When an In atom (bonded to 6 O; to 5 O without the defect; 2.84 Å from the defect) at interstitial H (charge -1; as a hydroxyl; nearest metals Ga at 2.4 Å, Ga at 2.5 Å, Ga at 2.7 Å, In at 2.8 Å and Ga at 2.9 Å) in amorphous InGaZnO4 is calculated with HSE06 on r2SCAN geometries (remark: such values missed their lab check, which had only other elements; a learned potential made the glass; it may ionize in a larger cell; metals trap two of the electrons, and in HSE06 such forms are almost never as stable as charge +1), the nuclear quadrupole interaction constant C_Q(¹¹⁵In) is -213 MHz.